{"compound": "Br-covered Si(111)", "system": "reaction H(g) + Br* → HBr(g) (abstraction by a radical) at a surface Si atom, 1.15 nm² cell", "method": "r2SCAN+rVV10", "remark": "a structure isn't fully relaxed; its electronic state is in doubt", "zero-point correction to the activation barrier (from the adsorbed state) [eV]": 0.02, "zero-point correction to the transition-state energy (relative to the separated reactants) [eV]": 0.15}